HSE06 run on Pb2FeTaO6 in Pmm2 (remark: not the ground state) finished: calculated E_gap = 2.13 eV